Calculated properties

adatom of silicon on the MnP-type IrSi(010) surface terminated by both Ir and Si atoms, bulk-terminated surface by PBEsol + transition-state theory with r2SCAN vibrations (remark: the same calculation in r2SCAN missed its lab check on pure metals' adatoms; the perfect crystal would probably distort at 0 K; this ideal face wouldn't be stable in equilibrium; the crystal distorts easily, so it may depend on the cell; may not be converged with the cell's size) → log10 of the surface mass-transport diffusivity δD in cm³/s at 100 °C (across [100], stoichiometric crystal) -32.1, log10 of the surface mass-transport diffusivity δD in cm³/s at 300 °C (across [100], stoichiometric crystal) -24.0, log10 of the surface mass-transport diffusivity δD in cm³/s at 400 °C (across [100], stoichiometric crystal) -21.8